Calculated properties

Q: What does DFT (r2SCAN) give for Mn₂Co₂IrPdAl₂ (P-4m2, no. 115)?
A: The μ0M is 1.04 T and the spin polarisation at the Fermi level is 42 %.

Task: estimate the DFT (r2SCAN) result for CaAu₇Zn₅ (Imm2, no. 44).
Answer: G 18.7 GPa, E 53.2 GPa, negative ratio of transverse to axial strain 0.42, density 13.1 g cm⁻³, bulk modulus of elasticity 111 GPa and AU 3.8